Computed values

Ba2CuAuO4 [C2/m] by CAM-B3LYP => K_0 82 GPa
ordered PbSe0.5S0.25Te0.25 [Cm] by PBEsol => K_0 52 GPa
CaAsPN4 [Cc] by PBEsol => K_0 82 GPa
CsCl-type YAl by r²SCAN => K_0 67 GPa
V-Ru-Ag-Au compound VRuAgAu [Pmmm] by PBEsol => K_0 200 GPa
tantalum titanium tungsten silicide TaTiWSi6 [Fmm2] by PET-MAD-S 1.6 (machine-learned potential) => K_0 159 GPa
copper mercury indium telluride CuHg2InTe4 [Cm] by MACE-MPA-0 (machine-learned potential) => K_0 37 GPa
ZnAsS3 [C2/m] by HSE06+D3(BJ) => K_0 40 GPa
zirconium niobium silicide ZrNbSi2 [P21/m] by PBEsol => K_0 173 GPa
Ti2AuC [R-3m] by MACE-MPA-0 (machine-learned potential) => K_0 140 GPa
ZnAt2 [P42/nmc] by PET-MAD-S 1.6+D3(BJ) (machine-learned potential) => K_0 21 GPa
TaSiC2 [Pmn21] by PBEsol => K_0 211 GPa
WRu3 [P4/mmm] by rev-vdW-DF2 => K_0 319 GPa
Y2Ti3MnAl4C2 [Fmmm] by MACE-MPA-0 (machine-learned potential) (remark: not the ground state) => K_0 115 GPa
Mo-Au compound MoAu8 [I4/mmm] by PET-OMat-S (machine-learned potential) => K_0 135 GPa
Pt3S2Se4 [P3m1] by r2SCAN+rVV10 => K_0 46 GPa